DFT results

compound  symmetry  system  theory  remark  result  measured
Sc3Ti2N3O4  Immm  -  DFT-PBEsol  -  computed band gap 0.39 eV  -
NaSr₃BiO₆  R-3c  +2.4% uniaxial strain along [1-100]  DFT-PBE  doubtful  hole effective mass (harmonic mean over directions) 2.410 mₑ  -
B₂AlP₂Sb  P3m1  -  MACE-MPA-0 (machine-learned potential)  -  lowest Γ-point phonon frequency excluding acoustic modes (imaginary reported as negative) 89.74 1/cm  -
Al₂B₄N₅P  Cm  -  DFT-r2SCAN  -  density of electronic states g(E) within roughly 0.4 eV on either side of the Fermi level 0.084 states/eV per atom  -
Ba₂ScNbO₆  P4/mmm  -  DFT-PBE  -  formation enthalpy -3.07 eV/atom  -
CsKGe₂Br₆  Pm  on the lattice of CsRbGe2Br6  DFT (LDA)  doubtful  hole effective mass (harmonic mean over directions) 2.587 mₑ  -
Hf₂Zr₂SnS₁₀  R-3m  -  DFT-PBEsol  -  volume per atom 20.0 Å³ per atom  -
Ga₃AlAs₄  Pmm2  +2% biaxial strain in the (100) plane, other dimensions held  DFT-PBE  -  E(ε) − E(0) 8.896 meV atom⁻¹; mean in-plane normal stress in the tension-positive convention 2.871 GPa  -
Fe₃AlO₆  R3  -1.6% uniaxial strain along [0001]  DFT-PBE  -  lattice parameter along the a axis 4.996 Å; lattice parameter c 13.49 Å; mass density 4.963 g/cm3; mean nearest-neighbor separation 1.911 Å; minimum first-shell distance around Al 1.883 Å; longest Al–neighbour distance in the first coordination sphere 1.978 Å  -
fluorite-type SrCl2  Fm-3m  -  GW (G₀W₀@PBE)  -  computed band gap 7.53 eV  band gap 7.5 eV
TeSnO₄  Cmmm  -  DFT-PBEsol  without LO-TO splitting  highest optical phonon frequency at Γ 651 1/cm  -
W₂CoNi  Pmmm  -  SevenNet-l3i5 (machine-learned potential)  -  formation enthalpy 0.04 eV/atom  -
MoO₂Se  P4/mmm  at 10 GPa  DFT-PBE  doubtful  density of electronic states g(E) within roughly 0.2 eV on either side of the Fermi level 0.158 states/eV per atom; average Fermi velocity 4.825 10⁵ m/s  -
YTaCu₂Si₄  P4mm  -  PET-MAD-S 1.6 (machine-learned potential)  -  volume per atom 15.7 Å³ per atom  -
Ga2SeS  -  sheet  r2SCAN+D3(BJ)  doubtful  IP 6.24 eV  -
CdZnS₂  P3m1  +3% biaxial strain in the (10-10) plane, other dimensions held  DFT-PBEsol  doubtful  E(ε) − E(0) 17.12 meV atom⁻¹  -